DFT results

Q: What does r2SCAN give for an O vacancy (charge +1; the missing O was bonded to 1 In, 1 Ga and 2 Zn; nearest metals Ga at 1.9 Å, In at 2.2 Å, Zn at 2.4 Å, Zn at 2.6 Å and Ga at 3.4 Å) in amorphous InGaZnO4 (cooled at 270 K/ps) (remark: not checked against measurements; a learned potential made the glass; this form is never the stable one in HSE06)?
A: The standard deviation of the full EPR spectrum due to In, Ga and H hyperfine splittings is 91.3 mT, the square root of the second central moment of the full EPR spectrum due to In, Ga and H hyperfine interactions without the nucleus contributing most is 39.3 mT and the effective fraction of the ~170-atom cell over which the spin is delocalised (participation ratio) is 0.039.